Calculated properties

crystal & space group & case & functional & remark & result \\
\hline
Mo diffusion along the (21-31) twin boundary in hcp Ru & - & - & DFT-r2SCAN & this method missed its lab check & segregation energy from its most stable site in bulk Ru (negative if bound) -0.32 eV \\
the reaction SiCl* → Cl* + Si* on Si-terminated NbSi2(10-12) precovered with 3.9 N per nm² & - & 1.53 nm² cell & optB88-vdW//rev-vdW-DF2 & the same calculation in rev-vdW-DF2 missed its lab check on clean surfaces' barriers; the layer has a lower arrangement that the search missed; the surface itself rearranges; the search may have missed a lower arrangement of the layer & energy of the transition state less that on the clean surface, both relative to the gas -0.05 eV \\
amorphous phase of In-Ga-Zn-O with 3:1:2 cation stoichiometry & - & O atom (neighbours Ga at 1.87 Å (which has 4 O), Zn at 1.99 Å (4 O), Zn at 2.14 Å (4 O), Ga at 2.14 Å (5 O)), no defects, quench #5, broadening = 1 eV, energy calibrated to expt. ZnO peak & r2SCAN with a full core hole & such values missed their lab check; a learned potential made the glass & onset of the O K-edge absorption (where the cross-section reaches 0.25 Mb) 532.61 eV; centroid of the O K-edge absorption (over 528 to 548 eV) 538.30 eV; peak energy of the O K-edge absorption (1st of 4 peaks) 534.8 eV; peak energy of the O K-edge absorption (2nd of 4 peaks) 537.4 eV; peak energy of the O K-edge absorption (3rd of 4 peaks) 542.3 eV; peak energy of the O K-edge absorption (4th of 4 peaks) 546.2 eV \\
interstitially incorporated O close to where the SiO2 film meets the 4H-SiC(1-100) substrate & - & d = 0.0 Å into 4H-SiC (interface 2), q = +1: 1 C + 1 Si bonded, q = -2: 2 Si bonded & TASK & one site in one model; a metastable level in HSE06; its rebonding leaves an atom further out short of a bond; the defect moves or rebonds away from this site; its depth differs with its charge; the same calculation in HSE06 missed its lab check & transition level above valence band of 4H-SiC (-1/-2) 2.80 eV \\
α-quartz SiO2 & P3221 & Ga on Si's site next to interstitial Cu, charge -1, spin 1/2, about C1 symmetry, nucleus: O with 1 Si at 1.60 Å, 1 Ga at 1.85 Å and 1 Cu at 1.96 Å, 1.96 Å from the atom with the most spin & DFT-HSE06 & this charge is never the stable one; the sign means little, as η is near 1 & quadrupole coupling eQVzz/h of ¹⁷O -4.17 MHz; field-gradient asymmetry η 0.91 \\
reaction Ti(N(CH3)2)2Cl2* → Ti(CH3NCH2)(N(CH3)2)Cl2* + H* on Si-terminated C54-TiSi2(111) precovered with 8.8 Cl per nm² & - & 1.36 nm² surface supercell & harmonic transition-state theory on optB88-vdW//rev-vdW-DF2 & the same calculation in rev-vdW-DF2 missed its lab check on clean surfaces' barriers; the surface itself rearranges; the layer rearranges into a lower form than its reference; the barrier may be too high, as the path starts above the reactants' lowest state; counts from the reactant's rearranged layer; the top may be too high, as its layer is in a higher form than the reactant's; the search may have missed a lower arrangement of the layer; may include a further rebuilding of the surface; may be too fast, as any rise to the separated fragments isn't counted & log10 of the forward rate constant in s⁻¹ (200 °C) -2.3; log10 of the forward rate constant in s⁻¹ (300 °C) 0.2; log10 of the forward rate constant in s⁻¹ (400 °C) 2.0 \\
amorphous InGaO_x (In/Ga = 1/5) & - & In atom (neighbours O at 2.08, 2.10, 2.18 and 2.20 Å; H at 1.76 Å; nearest metal Ga at 2.98 Å; 1.76 Å from the defect) at interstitial H (charge -1; as H on metal; nearest metals In at 1.8 Å, Ga at 2.5 Å, Ga at 2.7 Å, Ga at 2.9 Å and Ga at 3.0 Å) & DFT-r2SCAN & such values missed their lab check, which had only other elements; a learned potential made the glass; usually not the lowest form at this charge; the sign means little, as η is near 1 & quadrupole coupling C_Q of ¹¹⁵In 411 MHz; field-gradient asymmetry η 0.96 \\
Zn-decorated Σ13 [-111](431) symmetrical tilt boundary in fcc copper & - & replacing Cu, 3.07 solute atoms per nm² & DFT-r2SCAN & - & shortest Zn-Cu distance 2.52 Å; Bader charge of the Zn solute 0.31 e; expansion normal to the boundary, relative to the clean one 0.06 Å \\